{"formula": "tetragonal TiAl3(101) on benitoite-type BaTiSi3O9(11-20)", "xc": "r2SCAN+rVV10 with HSE06 band edges", "remark": "this method failed a lab check: a barrier's change between two metals on one substrate", "electron injection barrier [eV]": 0.454, "hole injection barrier [eV]": 4.61}